DFT results

Formula & Space group & System & Theory & Remark & Energy of substitution [eV] \\
\hline
Hf2GaSb3 & #115 & Pb atom occupying a Ga lattice site, 1-in-4 replacement & PET-OMAD-S (machine-learned potential) & - & 1.32 \\
rock-salt zirconium(III) nitride & #225 & O atom occupying a N lattice site, 1-in-16 replacement & SevenNet-0 (machine-learned potential) & - & -1.37 \\
HgInGaTe4 & I-4 & Si substituting for In, 1 in 5 & r²SCAN+rVV10 & doubtful: it includes the strain energy of another functional's geometry & 1.71 \\
α-tungsten diphosphide & - & Se atom occupying a P lattice site (8-fold site), 1-in-24 replacement & r2SCAN meta-GGA & - & 1.18 \\
TaWS3Se & #156 & As atom occupying a Se lattice site, 1-in-4 replacement & PBE+D3(BJ) & - & 1.62 \\
ordered PbZr0.5Ti0.5O3 & #107 & F atom occupying an O lattice site (site 2 of 3), 1-in-18 replacement & DFT (PBEsol) & - & -0.02 \\
Zr3Ge3N8 & #146 & Sc atom occupying a Zr lattice site, 1-in-6 replacement & DFT (PBEsol) & - & 1.34 \\
ordered Ga0.125Al0.875 & #65 & Sn atom occupying a Ga lattice site, 1-in-4 replacement & DFT (PBEsol) & - & 0.53 \\
ordered PbHf0.5Ti0.5O3 & #99 & Al atom occupying a Pb lattice site, 1-in-8 replacement & r²SCAN+rVV10 & doubtful: it includes the strain energy of another functional's geometry & -0.47 \\
Ti5Al2C3 & #166 & Nb atom occupying a Ti lattice site (site 1 of 3), 1-in-20 replacement & DFT-LDA & - & 0.24 \\
ordered CuIn0.5Ga0.5Se2 & #82 & Sn atom occupying a Ga lattice site, 1-in-4 replacement & DFT (PBE) & - & 1.14 \\
ordered Sn0.5Si0.5O2 & #113 & Ge atom occupying a Sn lattice site, 1-in-4 replacement & MACE-MPA-0 (machine-learned potential) & - & -0.07 \\
Pt2HgSe3 & #164 & In atom occupying a Pt lattice site (4-fold site), 1-in-12 replacement & r2SCAN meta-GGA & - & 0.37 \\
Sc2GaAlO6 & R3 & Sn substituting for Al, 1 in 4 & DFT (PBEsol) & - & 5.87 \\
MoSeTe & #187 & Cl atom occupying a Se lattice site, 1-in-8 replacement & SevenNet-0+D3(BJ) (machine-learned potential) & - & 0.03 \\
NbSnS2Se2 & #156 & Ta atom occupying a Nb lattice site, 1-in-4 replacement & optB88-vdW & - & -0.09 \\
MgZnO2 & R3m & Y substituting for Mg (site 1 of 2), 1 in 8 & DFT (PBEsol) & - & -0.46 \\
HfZr2CN2 & P3m1 & P substituting for N (next to 3 Hf and 3 Zr), 1 in 8 & MACE-MPA-0 (machine-learned potential) & - & 2.31 \\
ordered PtAl0.25Ga1.75 & #215 & Si atom occupying a Ga lattice site (site 2 of 3), 1-in-28 replacement & r2SCAN meta-GGA & doubtful & 0.17 \\
Ca3GeO & Imma & Sb substituting for Ge, 1 in 6 & r2SCAN meta-GGA & - & -0.54 \\
TaMoS2Se2 & #156 & Te atom occupying a Se lattice site (next to 3 Mo), 1-in-8 replacement & PBE+D3(BJ) & - & 0.61 \\
ordered GaTe0.5Se0.25S0.25 & #156 & Sb atom occupying a S lattice site, 1-in-4 replacement & DFT (PBEsol) & doubtful: it includes the strain energy of another functional's geometry & 1.35 \\
ordered Sn0.2Ge0.8Se0.4Te0.6 & #8 & P atom occupying a Se lattice site (site 2 of 2), 1-in-6 replacement & PET-OMat-S (machine-learned potential) & - & 0.84 \\
CdZn5O6 & #156 & N atom occupying an O lattice site (site 4 of 6), 1-in-18 replacement & MACE-MPA-0 (machine-learned potential) & - & 3.93 \\